formula & symmetry & case & theory & remark & result \\
\hline
TaWSe3Te & P3m1, no. 156 & neutral vacant Te site, 24-atom host supercell & rVV10 & doubtful & density of states within about 0.4 eV of the Fermi energy 0.468 states/eV per atom \\
InGa2N3 & P3m1, no. 156 & Pb-on-In substitution (site 1 of 2), 1/6 substitution & GGA-PBE & doubtful: it includes the strain energy of another functional's geometry & substitution energy E_sub 2.12 eV \\
CdMnTe2 & Pmn2_1, no. 31 & (100)-oriented surface, 9.2 Å thick & GGA-PBE & not the ground state & E_surf 0.23 J/m2 \\
beta-molybdenum(IV) telluride & - & isolated sheet, layer number N = 1 & r2SCAN+rVV10 & - & density of states within about 0.2 eV of the Fermi energy 0.175 states/eV per atom \\